Calculated properties

Q: What does DFT (PBEsol) give for tetragonal ordered Zr0.5Ti0.5S2 (P-4m2)?
A: The theoretical band gap is 0.20 eV.